DFT results

compound & symmetry & functional & result & measured \\
\hline
AgIn4AlSe8 & P-42m, tetragonal & r2SCAN and r2SCAN+rVV10 & refractive indices for light polarised (across c) 2.632; refractive indices for light polarised (along c) 2.620 & - \\
CaInGaF6 & P312 & r²SCAN & refractive indices for light polarised (across c) 1.557; refractive indices for light polarised (along c) 1.551 & - \\
Ba2Ca2SbAsO & I4mm, tetragonal & r2SCAN and r2SCAN+rVV10 & refractive indices for light polarised (across c) 2.879; refractive indices for light polarised (along c) 2.598 & - \\
MoO2F2 (molybdenum dioxydifluoride) & Pmc21, orthorhombic & r2SCAN and r2SCAN+rVV10 & refractive indices for light polarised (along a) 1.389; refractive indices for light polarised (along b) 1.681; refractive indices for light polarised (along c) 1.705 & - \\
Au2GeS3 & Cmc21, orthorhombic & r2SCAN and r2SCAN+rVV10 & refractive indices for light polarised (along a) 2.360; refractive indices for light polarised (along b) 2.694; refractive indices for light polarised (along c) 2.747 & - \\
In2S3 (diindium trisulfide) & I41md, tetragonal & r2SCAN and r2SCAN+rVV10 & refractive indices for light polarised (across c) 2.118; refractive indices for light polarised (along c) 2.085 & In2S3 (γ, P-3m1): refractive index 3.06 (300 K, As-doped) \\
CuAu-I In0.5Al0.5As & - & r²SCAN & refractive indices for light polarised (across c) 3.129; refractive indices for light polarised (along c) 3.130 & - \\
ZnAl2Te4 (zinc aluminum telluride) & P-42m, tetragonal & r²SCAN & refractive indices for light polarised (across c) 2.721; refractive indices for light polarised (along c) 2.731 & - \\
Ba6AsP3 & R3 & r2SCAN and r2SCAN+rVV10 & refractive indices for light polarised (across c) 2.522; refractive indices for light polarised (along c) 2.690 & - \\
CdTe (cadmium(II) telluride) & P6422, hexagonal & r2SCAN and r2SCAN+rVV10 & refractive indices for light polarised (across c) 3.030; refractive indices for light polarised (along c) 3.372 & CdTe (F-43m): refractive index 2.69 (at 10000 nm, 298 K), refractive index 2.7 (mid-IR optics) \\
La3AgGeS7 & P63, hexagonal & r²SCAN & refractive indices for light polarised (across c) 2.590; refractive indices for light polarised (along c) 2.584 & - \\
Sr3Lu4O9 & R32, rhombohedral & r²SCAN & refractive indices for light polarised (across c) 1.926; refractive indices for light polarised (along c) 1.960 & - \\
Li3NbO4 & Pmn21 & r²SCAN & refractive indices for light polarised (along a) 1.748; refractive indices for light polarised (along b) 1.724; refractive indices for light polarised (along c) 1.785 & - \\
Mg3In2Se6 & R3 & r²SCAN & refractive indices for light polarised (across c) 2.310; refractive indices for light polarised (along c) 2.302 & - \\
Sr3GeSe4 & Pmm2 & r2SCAN and r2SCAN+rVV10 & refractive indices for light polarised (along a) 2.780; refractive indices for light polarised (along b) 2.501; refractive indices for light polarised (along c) 2.455 & - \\
BaSrCa2Sb2O & I4mm, tetragonal & r2SCAN and r2SCAN+rVV10 & refractive indices for light polarised (across c) 2.829; refractive indices for light polarised (along c) 2.649 & - \\
LiBeN2H5F4 (lithium hydrazinium tetrafluoroberyllate) & Pna21, orthorhombic & r²SCAN & refractive indices for light polarised (along a) 1.414; refractive indices for light polarised (along b) 1.424; refractive indices for light polarised (along c) 1.427 & refractive index 1.4027 (single crystal, at 644 nm, middle principal value), refractive index 1.4042 (single crystal, at 577 nm, middle principal value) \\
ZnS (zinc monosulfide) & P3m1, trigonal & r²SCAN & refractive indices for light polarised (across c) 2.323; refractive indices for light polarised (along c) 2.332 & ZnS (wurtzite, P63mc): refractive index 2.36 (at 589 nm, in the basal plane), refractive index 2.378 (at 589.3 nm, along c, 293 K) \\
MgBeSn2As4 & I-4, tetragonal & r2SCAN and r2SCAN+rVV10 & refractive indices for light polarised (across c) 3.312; refractive indices for light polarised (along c) 3.306 & - \\
Cu2CrS4 & I-42m, tetragonal & r2SCAN and r2SCAN+rVV10 & refractive indices for light polarised (across c) 3.164; refractive indices for light polarised (along c) 2.629 & - \\
orthorhombic perovskite bismuth indate & Pna21, orthorhombic & r²SCAN & refractive indices for light polarised (along a) 2.343; refractive indices for light polarised (along b) 2.373; refractive indices for light polarised (along c) 2.280 & - \\
Rb2LiVO4 & Cmc21 & r²SCAN & refractive indices for light polarised (along a) 1.667; refractive indices for light polarised (along b) 1.648; refractive indices for light polarised (along c) 1.674 & - \\
Y2Cu2O2TeSe & P4mm, tetragonal & r²SCAN & refractive indices for light polarised (across c) 2.809; refractive indices for light polarised (along c) 2.596 & - \\
huntite-type dysprosium aluminoborate & - & r²SCAN & refractive indices for light polarised (across c) 1.780; refractive indices for light polarised (along c) 1.707 & - \\